4H-silicon carbide, B_i defect, 4H host, orientation-averaged, defect in the +1 charge state, scattering by free electrons and holes omitted / PBEsol (partly with r2SCAN force constants) + T-matrix and Boltzmann transport (remark: the same calculation in r2SCAN missed its lab check on dopants that give free carriers; the defect's scattering is probably a little low; from a small supercell, whose images affect the defect strongly) / 300 K lattice thermal conductivity at a defect density of 1E17 cm-3 425 W/(m K) / lattice thermal conductivity κL (300 K, 1e18 defects/cm³) 421 W/(m K) / lattice thermal conductivity κl (300 K, 1e19 defects/cm³) 387 W/(m K) / phononic thermal conductivity at 300 K with 1 × 10²⁰ defects per cubic centimeter 267 W/(m K) / phonon heat conductivity for 1 × 10²¹ defects per cubic centimeter at 300 K 137 W/(m K)